{"compound": "Cd4MgSSe4", "space_group": "R3m, #160", "method": "PET-OMat-S (machine-learned potential)", "lowest zone-centre optic mode frequency (negative when imaginary) [cm⁻¹]": 24.90}
{"compound": "ordered Ga0.5Al0.5Bi", "space_group": "Pmm2, #25", "method": "SOGGA11", "remark": "doubtful: it includes the strain energy of another functional's geometry", "ΔH_f [eV atom⁻¹]": 0.06}
{"compound": "MnFe5PtNi", "space_group": "Amm2", "method": "GAM", "cell volume per atom [Å³/atom]": 13.0}
{"compound": "MgPb3S4", "space_group": "Cmmm, #65", "method": "GGA-PBEsol", "Debye temperature from elastic wave velocities [K]": 255.3}
{"compound": "PuSi2 (plutonium disilicide)", "space_group": "Cmmm, #65", "method": "optB86b-vdW", "remark": "doubtful: the average over energy may be far from the value at the Fermi level itself, and can even change the other way", "density of states within about 0.4 eV of the Fermi energy [states/eV per atom]": 1.665}
{"compound": "Pt2SnHfS8", "space_group": "P2/m, #10", "system": "+2% biaxial strain parallel to (001)", "method": "r²SCAN+rVV10", "theoretical E_gap [eV]": 0.00}
{"compound": "Au3V", "space_group": "P63/mmc, #194", "method": "LDA", "magnetization M [μB/atom]": 0.00}
{"compound": "Co2Ti5", "space_group": "C2/c, #15", "system": "+2% [010] uniaxial strain, lateral dimensions fixed", "method": "HSE", "remark": "doubtful: the average over energy may be far from the value at the Fermi level itself, and can even change the other way", "density of states within about 0.4 eV of the Fermi energy [states/eV per atom]": 0.421}